First-principles data

| Compound | Symmetry | Case | Theory | Remark | Result |
|---|---|---|---|---|---|
| ZrSnS4 | P2/m | two-dimensional structure, 2 layers | r2SCAN+D3(BJ) | - | mean nearest-neighbor separation 2.554 Å; z_max − z_min of the atomic positions 8.847 Å; average layer spacing d_avg 5.929 Å |
| NaCl-type SrTe(110) surface | - | 18.7 Å film | DFT-PBEsol | - | mean nearest-neighbor separation 3.256 Å; film thickness t from the outermost nuclear positions 16.51 Å; minimum interatomic distance 3.184 Å |
| ScGaO3(11-20) surface | R3c | 7.7 Å film | DFT-PBEsol | - | mean nearest-neighbor separation 1.901 Å; film thickness t from the outermost nuclear positions 6.799 Å; minimum interatomic distance 1.812 Å |
| L12 TaCo3 | Pm-3m | (111) surface, 6.2 Å film | DFT-PBEsol | - | mean nearest-neighbor separation 2.488 Å; film thickness t from the outermost nuclear positions 4.054 Å; minimum interatomic distance 2.484 Å |
| MoAlB MAB phase(001) surface | - | 7.7 Å film | DFT-PBEsol | - | mean nearest-neighbor separation 2.141 Å; film thickness t from the outermost nuclear positions 6.422 Å; minimum interatomic distance 1.744 Å |
| Zn5S3SeTe(010) surface | Imm2 | 5.9 Å film | DFT (r2SCAN) | - | mean nearest-neighbor separation 2.343 Å; film thickness t from the outermost nuclear positions 4.686 Å; minimum interatomic distance 2.280 Å |
| Ni3Cd2Sn2(110) surface | C2/m | 8.0 Å film | DFT-PBE | - | mean nearest-neighbor separation 2.528 Å; film thickness t from the outermost nuclear positions 6.874 Å; minimum interatomic distance 2.381 Å |
| SnF2(001) surface | P41212 | 6.3 Å film | DFT-PBE | - | mean nearest-neighbor separation 2.206 Å; film thickness t from the outermost nuclear positions 3.740 Å; minimum interatomic distance 2.150 Å |
| antiferrodistortive SrTiO3(100) surface | - | 8.3 Å film | DFT-PBE | - | mean nearest-neighbor separation 2.015 Å; film thickness t from the outermost nuclear positions 7.622 Å; minimum interatomic distance 1.768 Å |
| Y2ScAlN4(11-20) surface | R3m | 4.9 Å film | DFT-PBE | - | mean nearest-neighbor separation 2.105 Å; film thickness t from the outermost nuclear positions 3.466 Å; minimum interatomic distance 1.866 Å |
| MoCr2Si6(001) surface | C222 | 19.3 Å film | DFT-PBE | doubtful | mean nearest-neighbor separation 2.461 Å; film thickness t from the outermost nuclear positions 17.37 Å; minimum interatomic distance 2.364 Å |
| MgCdZnO3(11-20) surface | P3m1 | 6.2 Å film | DFT-PBEsol | - | mean nearest-neighbor separation 1.966 Å; film thickness t from the outermost nuclear positions 5.055 Å; minimum interatomic distance 1.891 Å |